Calculated properties

When rhombohedral sodium lanthanum titanate in R3 is calculated with DFT (r2SCAN) (remark: doubtful), the CBM effective mass is 0.93 m_0.